Computed values

CoSc2Si in Amm2 by r²SCAN with spin–orbit coupling → magnetocrystalline anisotropy constant 0.14 MJ/m³, magnetic anisotropy energy (MAE) 0.063 meV per magnetic atom